With LDA, we obtain for Mo1 Nb2 S8 W1 (space group Pmm2, No. 25) (under biaxial strain of +2% in the (010) plane) a density of states within about 0.4 eV of the Fermi level of 0.389 states/eV per atom.

Calculations on WMoP3Sb (space group Cm) with BLYP yield a density of states within about 0.2 eV of the Fermi level of 0.206 states/eV per atom.